Relaxed structures from a DFT study of these cases:
- bulk wurtzite AlN; stress-free
- bulk hcp Ru; stress-free
- a shorted capacitor of wurtzite AlN (0001) between Ru(0001) electrodes; 8 cation planes thick, hcp Ru strained to fit the film, abrupt single-domain model

They can include metastable forms, forms that only their symmetry keeps from distorting, and reference structures, such as a clean host or a free molecule. Many lattices were held, and may come from another functional. Learned potentials proposed many of the starting structures, and made any amorphous part.

A periodic stack of film and electrode (24 Al, 26 N and 24 Ru atoms), relaxed in r2SCAN+rVV10 with its third lattice vector free:
74
Lattice="0 5.3705 0 -4.651 2.6853 0 1.3907 -1.6242 33.5995" pbc="T T T"
N 0.001 0.002 1.886
N -1.545 2.694 1.888
N -3.09 5.37 1.885
Al -1.545 0.9 2.471
Al -3.097 3.582 2.471
Al 0.008 3.583 2.47
N -1.545 0.9 4.367
N -3.096 3.584 4.368
N 0.007 3.584 4.367
Al 0.005 0.004 4.954
Al -1.545 2.69 4.952
Al -3.094 5.375 4.953
N -1.545 2.69 6.848
N -3.095 5.375 6.848
N 0.005 0.004 6.85
Al -1.545 0.9 7.435
Al -3.095 3.586 7.433
Al 0.005 3.584 7.433
N -1.547 0.899 9.332
N -3.095 3.585 9.329
N 0.004 3.582 9.329
Al 0.006 0.003 9.91
Al -1.547 2.69 9.916
Al -3.098 5.374 9.918
N 0.007 0.003 11.802
N -1.547 2.692 11.814
N -3.099 5.375 11.818
Al -1.539 0.897 12.389
Al -3.101 3.581 12.401
Al 0.001 3.591 12.401
N -1.531 0.892 14.279
N -3.103 3.581 14.303
N -0.002 3.595 14.303
Al 0.001 0.009 14.92
Al -1.549 2.673 14.87
Al -3.087 5.387 14.855
N -3.08 5.405 16.725
N -1.554 2.651 16.753
N 0.018 0.005 16.872
Al 0.003 3.532 17.329
Al -3.042 3.631 17.335
Al -1.562 0.887 17.459
N -0.106 3.003 19.134
N -2.528 4.141 19.087
Ru -1.718 5.594 20.247
Ru 0.557 1.5 20.301
Ru -1.73 2.822 20.307
Ru 0.629 4.271 20.411
Ru -0.215 0.171 22.447
Ru -2.49 1.49 22.445
Ru -0.186 2.844 22.492
Ru -2.508 4.197 22.486
Ru 0.579 1.494 24.571
Ru -1.75 2.838 24.568
Ru 0.585 4.192 24.645
Ru -1.745 5.525 24.643
Ru -0.192 0.169 26.743
Ru -2.504 1.506 26.746
Ru -0.195 2.834 26.762
Ru -2.518 4.184 26.771
Ru 0.571 1.482 28.885
Ru -1.742 2.866 28.885
Ru 0.611 4.181 28.889
Ru -1.738 5.527 28.898
Ru -0.187 0.028 30.947
Ru -2.394 1.569 30.942
Ru -0.187 2.842 30.912
Ru -2.624 4.258 30.96
N -0.157 -0.711 33.022
N -1.714 1.943 33.018
N -3.241 4.637 33.028
Al -3.259 1.06 33.585
Al -0.153 1.065 33.586
Al -1.7 3.743 33.581

A periodic stack of film and electrode (24 Al, 26 N and 24 Ru atoms), relaxed in r2SCAN+rVV10 with its third lattice vector free:
74
Lattice="0 5.3705 0 -4.651 2.6853 0 -0.2894 2.275 33.8148" pbc="T T T"
N -1.487 2.672 1.841
N -3.026 5.356 1.841
N -4.581 8.052 1.842
Al -4.582 6.255 2.444
Al -3.031 3.57 2.456
Al -1.481 6.255 2.457
N -3.031 3.569 4.34
N -4.581 6.254 4.331
N -1.481 6.255 4.34
Al -1.479 2.675 4.946
Al -3.032 5.36 4.946
Al -4.581 8.044 4.944
N -1.482 2.674 6.831
N -3.034 5.359 6.831
N -4.583 8.043 6.83
Al -3.033 3.568 7.439
Al -4.583 6.254 7.441
Al -1.483 6.253 7.439
N -3.034 3.568 9.325
N -4.585 6.254 9.327
N -1.484 6.253 9.325
Al -1.485 2.673 9.935
Al -3.035 5.358 9.933
Al -4.584 8.044 9.935
N -1.487 2.673 11.82
N -3.036 5.358 11.817
N -4.586 8.044 11.821
Al -3.036 3.57 12.43
Al -4.586 6.253 12.425
Al -1.488 6.253 12.426
N -3.036 3.573 14.318
N -4.587 6.253 14.308
N -1.491 6.253 14.309
Al -1.484 2.671 14.916
Al -3.04 5.365 14.927
Al -4.59 8.043 14.912
N -1.486 2.668 16.8
N -3.044 5.368 16.825
N -4.59 8.043 16.79
Al -3.032 3.569 17.435
Al -1.48 6.244 17.456
Al -4.609 6.264 17.459
Ru -1.002 1.822 19.929
Ru -1.022 4.517 19.91
Ru -3.365 5.835 19.887
Ru -3.35 8.533 19.964
Ru -1.807 3.171 22.005
Ru -4.118 4.505 22.017
Ru -1.771 5.853 22.021
Ru -4.121 7.173 22.009
Ru -1.008 4.51 24.135
Ru -3.332 5.845 24.118
Ru -1.009 7.188 24.136
Ru -3.349 8.528 24.146
Ru -1.787 3.163 26.236
Ru -4.116 4.498 26.303
Ru -1.77 5.848 26.308
Ru -4.117 7.195 26.304
Ru -3.335 5.845 28.348
Ru -1.008 4.498 28.464
Ru -1.009 7.195 28.463
Ru -3.311 8.532 28.465
Ru -4.125 4.459 30.548
Ru -1.734 5.844 30.548
Ru -4.123 7.229 30.547
Ru -1.776 3.16 30.595
N -3.329 5.844 31.774
N -4.877 8.53 31.88
N -1.771 3.159 33.1
N -3.323 5.845 33.22
N -4.872 8.53 33.305
Al -1.781 4.87 33.765
Al -4.937 4.998 33.768
Al -3.248 7.667 33.766
